formula & symmetry & method & modulus of elasticity in shear [GPa] & E [GPa] \\
\hline
monoclinic Al$_2$VO$_8$P & C2 & r2SCAN+U & 24.1 & 36 \\